We ran HSE06 hybrid DFT on the orthorhombic GaCuAu4 (010) surface [Cmmm, orthorhombic] (21.7 Å film) (remark: doubtful: it includes the strain energy of another functional's geometry) and found that its surface formation energy is 0.76 J/m^2. We ran PET-OMat-S (machine-learned potential) on the hexagonal Au3Co2Hf3 (10-10) surface [P-62m, hexagonal] (6.0 Å film) and found that its surface formation energy is 2.09 J/m^2. When the hexagonal NiCo5 (10-10) surface [P-62m, hexagonal] (7.4 Å film) is calculated with HSE06 hybrid DFT (remark: doubtful: it includes the strain energy of another functional's geometry), the surface formation energy is 1.19 J/m^2. We ran PET-OMAD-S (machine-learned potential) on the cubic AuYCaGe (110) surface [F-43m, cubic] (10.1 Å film) and found that its surface formation energy is 0.78 J/m^2. We ran r2SCAN+SOC on the (100) surface of SrMg2AuGa [I4mm] (6.6 Å film) and found that its surface formation energy is 0.89 J/m^2. When the (10-10) surface of MgScS2 [R-3m] (10.4 Å film) is calculated with r2SCAN+D3(BJ)-ATM, the surface formation energy is 1.21 J/m^2. We ran r2SCAN+SOC on the monoclinic Au2Pd8Te (100) surface [C2/m, monoclinic] (6.9 Å film) (remark: doubtful: it includes the strain energy of another functional's geometry) and found that its surface formation energy is 1.62 J/m^2. When the monoclinic ZnBeS2 (010) surface [Cm, monoclinic] (9.0 Å film) is calculated with BEEF-vdW (remark: doubtful: it includes the strain energy of another functional's geometry), the surface formation energy is 0.53 J/m^2. We ran SOGGA on the trigonal ordered Na0.5Li0.5NbSe2 (10-10) surface [P-3m1, trigonal] (15.1 Å film) (remark: doubtful: it includes the strain energy of another functional's geometry) and found that its surface formation energy is 1.26 J/m^2. When the (11-20) face of rhombohedral cesium hexafluoroiodate(V) [R-3, rhombohedral] (8.1 Å film) is calculated with r2SCAN meta-GGA, the surface formation energy is 0.00 J/m^2. When the monoclinic PbMgS2 (100) surface [C2/m, monoclinic] (22.5 Å film) is calculated with WC (remark: doubtful: it includes the strain energy of another functional's geometry), the surface formation energy is 0.30 J/m^2. When the tetragonal Cu2SrSiS4 (100) surface [I-42m, tetragonal] (6.1 Å film) is calculated with SG4 (remark: doubtful: it includes the strain energy of another functional's geometry), the surface formation energy is 0.37 J/m^2. We ran DFT-LDA on the (11-20) surface of Pb2SnSSe2 [P-3m1] (8.5 Å film) (remark: doubtful: it includes the strain energy of another functional's geometry) and found that its surface formation energy is 0.45 J/m^2. When the (311) surface of NbRh3 [Pm-3m] (4.6 Å film) is calculated with HSE06 hybrid DFT (remark: doubtful: it includes the strain energy of another functional's geometry), the surface formation energy is 2.80 J/m^2. When the cubic AlIrNbLi (110) surface [F-43m, cubic] (4.3 Å film) is calculated with r2SCAN meta-GGA, the surface formation energy is 2.19 J/m^2. We ran MACE-MPA-0 (machine-learned potential) on the trigonal AlMo2WN4 (11-20) surface [P3m1, trigonal] (5.9 Å film) and found that its surface formation energy is 1.31 J/m^2.